At the PBEsol level, Cd₂Ga₂Sn₃ [P1̄] (P1̄-type order, 50% pairs of dissimilar atoms) shows a volume of 23.7 Å³ per atom.